Simulation summary

At the HSE06 level, PtCu2Al (P4/mmm) shows a mean atomic volume of 13.2 Å³/atom.
According to HSE06, cubic TiPt2Al (Fm-3m, No. 225) has a frequency of the lowest Γ-point optical mode (negative values denote imaginary frequencies) of -67.13 cm⁻¹.
At the PBEsol level, Pd3Au (I4/mmm) (at 4 GPa) shows a mean density of states in a window of roughly ±0.2 eV centred on E_F of 1.558 states/eV per atom and an avg. Fermi velocity v_F of 2.501 10⁵ m/s.
According to PBEsol, Ba3SiSe5 (I4/mcm) has a θ_D^el of 219.9 K.